r²SCAN on HSE06 geometries run on AlN, (H_{i} + Li_{Al}) complex, charge +1, spin 1, about Cs symmetry, nucleus: Al with 4 N at 1.87 to 1.90 Å, 1.9 Å from the atom with the most spin, mean of 4 alike (remark: the ground state is unsure; the isotropic part lacks core polarization) finished: isotropic ²⁷Al hyperfine coupling a = -13.6 MHz, axial ²⁷Al hyperfine coupling b (A∥ = a + 2b) = 0.43 MHz